Simulation summary

formula; symmetry; theory; result
tetragonal Ta2MoIr; P4/mmm; r2SCAN; "absorption of a small sphere in water (400 to 700 nm) 9.2 μm²/μm³; absorption of a small sphere in water (700 to 1350 nm) 3.8 μm²/μm³"
triclinic C14H12N4O5; P-1; r²SCAN+rVV10; "energy above hull 441 meV/atom; cohesive energy 4.92 eV/atom; density 1.57 g/cm³"
tetragonal CrSb2F; I4/mmm; r2SCAN; "wavelength (dip in reflectance) 490 nm; reflectance (dip in reflectance) 53 %"
orthorhombic HoAu; Cmcm; r2SCAN; states at the Fermi level 0.65 per eV per atom